Calculated properties

formula & case & functional & remark & dissociation energy at 0 K [eV] \\
\hline
the gas-phase dissociation Ni(OH)(dmamp) → Ni(OH) + dmamp & dmamp: 1-dimethylamino-2-methyl-2-propoxo & ωB97M-V//ωB97X-D3(BJ) & not checked against measurements; the double hybrid and the other functionals disagree & 4.44 \\
dissociation of gaseous Fe(CO)$_{4}$(PF$_{3}$) into Fe(CO)$_{3}$(PF$_{3}$) and CO & - & ωB97M-V//ωB97X-D3(BJ) & not checked against measurements; the double hybrid and the other functionals disagree; a ground state's spin is unsure & 1.38 \\
gas-phase dissociation SnMe2(iPr) → SnMe2 + iPr & - & CCSD(T)//ωB97X-D3(BJ) & not checked against measurements & 1.38 \\
gas-phase dissociation YPhCl2 → YCl2 + Ph & - & r2SCAN-D4//ωB97X-D3(BJ) & not checked against measurements & 3.26 \\